First-principles data

DFT-HSE06 predicts that TiTaMnNi in F-43m, cubic (-1% (001) biaxial strain) (remark: without LO-TO splitting) has a top optical phonon of 271 cm-1.

DFT-PBEsol gives Sc4InGaN6 in C2/m, monoclinic a volume of 11.1 Å³/atom.

DFT-HSE06 gives TaZrSi in Fmmm a density of states within about 0.2 eV of the Fermi level of 0.437 states/eV per atom.

PET-OMAD-S (machine-learned potential) gives TiCu3 in P4/mmm, tetragonal a volume of 12.4 Å³/atom.

vdW-DF3-opt1 gives CaLaCoCu in Amm2, orthorhombic (remark: doubtful) a mean Fermi velocity of 3.114 10⁵ m/s.

DFT-PBEsol gives Hf3VAl2C2 in P3m1, trigonal a shear modulus (Hill average) of 106.1 GPa, a Young's modulus (Hill average) of 255.6 GPa, an elastic constant C11 of 276.4 GPa, an elastic constant C12 of 57.39 GPa, an elastic constant C13 of 92.36 GPa and an elastic constant C33 of 262.0 GPa.

MACE-MPA-0 (machine-learned potential) gives Sn2AlTaO6 in R-3, rhombohedral (remark: without LO-TO splitting) a top optical phonon of 780 cm-1.

DFT-HSE06 gives Ta2CrFe in Fm-3m, cubic (+3% (001) biaxial strain) a theoretical band gap of 0.00 eV.

mBEEF predicts that RhCuAl3 in I4mm, tetragonal has a volume of 13.7 Å³/atom.

DFT-PBEsol gives CaS2 in I4/mcm, tetragonal an energy of formation of -1.45 eV/atom.

PBEsol+SOC gives PtAl7 in Fm-3m, cubic (remark: doubtful) a density of states within about 0.2 eV of the Fermi level of 0.424 states/eV per atom.

PET-OMAD-S (machine-learned potential) gives Pb2Sn2Se2TeS in Cm (remark: without LO-TO splitting) a top optical phonon of 165 cm-1.

DFT-r2SCAN predicts that LaGa2 in I41/amd, tetragonal (remark: without LO-TO splitting) has a top optical phonon of 236 cm-1.

PET-MAD-S 1.6 (machine-learned potential) predicts that InGaPAs in Pmm2, orthorhombic has a volume of 24.2 Å³/atom.

optB88-vdW gives BaSrHf2O6 in R3, rhombohedral (pressurized to 2.5 GPa) a theoretical smallest direct gap of 4.549 eV.

MACE-MPA-0 (machine-learned potential) predicts that Au2ZnGeS4 in I-42m, tetragonal has a lowest optical phonon at the zone centre (negative if imaginary) of -28.22 cm⁻¹.

DFT-r2SCAN predicts that Ba10LaEu in I4/mmm, tetragonal has an energy of formation of 0.05 eV/atom.

r2SCAN+D3(BJ) predicts that RbBrF2 in R-3m (-1.5% biaxial strain in the (0001) plane) (remark: without LO-TO splitting) has a top optical phonon of 461 cm-1.

optB86b-vdW gives Mg2Hf4CN in P-3m1, trigonal (at the lattice parameters of Mg2Ti4CN) a density of states within about 0.2 eV of the Fermi level of 0.713 states/eV per atom.

DFT-HSE06 gives LaYIn2Sc4Te4 in I4mm, tetragonal a density of states within about 0.4 eV of the Fermi level of 0.625 states/eV per atom.

DFT-PBEsol predicts that Mg4Bi2O in I4/mmm, tetragonal (remark: without LO-TO splitting) has a top optical phonon of 344 cm-1.

HISS+SOC predicts that TaW5 in P-1, triclinic has a volume of 16.1 Å³/atom.

r2SCAN+D3(BJ)-ATM gives Sn3SiGe in R3m an energy of mixing from Sn3Ge2 and Sn3Si2 in the R3m structure of 2.628 meV/atom.

DFT-PBEsol predicts that Ti2CuAl9 in P-3m1, trigonal has a volume of 15.3 Å³/atom.

DFT-HSE06 gives alpha-TiPt (-1% (001) biaxial strain) (remark: without LO-TO splitting) a top optical phonon of 274 cm-1.

SG4 gives RbCaSbI6 in P312, trigonal (+1.5% (0001) biaxial strain) a volume of 49.1 Å³/atom.

rev-vdW-DF2 predicts that CsIn4I5 in I4/m, tetragonal (remark: doubtful: it includes the strain energy of another functional's geometry) has an energy of formation of -0.91 eV/atom.

DFT-r2SCAN predicts that TaFePtPd in I-4m2, tetragonal has a net moment of 0.52 μB/atom.

SevenNet-l3i5 (machine-learned potential) predicts that NaLuP2O6 in R3 (remark: doubtful: it relaxed to a cell whose proportions differ from the given one's by over 8%) has a lowest optical phonon at the zone centre (negative if imaginary) of 90.56 cm⁻¹.

DFT-r2SCAN predicts that Sc2SeTe in C2/m, monoclinic has a lattice constant a of 6.928 Å, a lattice constant b of 4.003 Å, a lattice constant c of 6.983 Å, a density of 5.388 g/cm³, a mean distance to the nearest neighbour of 2.769 Å and a mean distance from Te to its 6 nearest neighbours of 2.997 Å.

DFT (LDA) predicts that Ti4O5 in I4/m, tetragonal has a volume of 9.5 Å³/atom.

DFT-PBEsol gives Zr2AgIn in Pmm2, orthorhombic a volume of 20.3 Å³/atom.